Calculated properties

According to LAK on r2SCAN geometries, an O atom (bonded to 1 In, 1 Ga and 2 Zn; 2.85 Å from the defect) at an O vacancy holding one H (charge -1; as H on metal; the missing O was bonded to 2 In, 1 Ga and 1 Zn; nearest metals Zn at 1.6 Å, Ga at 2.2 Å, In at 2.4 Å, Ga at 3.1 Å and In at 3.3 Å) in amorphous InGaZnO4 (remark: such values missed their lab check; a learned potential made the glass; metals trap two of the electrons, and in HSE06 such forms are almost never as stable as charge +1) has a quadrupole coupling C_Q of ¹⁷O of 2.50 MHz.